Computed values

Within r2SCAN, Co_Zn in MgZn3Se4 (P-43m) (alloy with ordered site occupancies) is found to have a unpaired electrons (charge +1) of 4, a unpaired electrons (charge 0) of 3, a unpaired electrons (charge -1) of 2, a local moment on the Co atom (charge +1, in its PAW sphere) of 2.62 μB, a local moment on the Co atom (charge 0, in its PAW sphere) of 2.46 μB and a local moment on the Co atom (charge -1, in its PAW sphere) of 1.86 μB.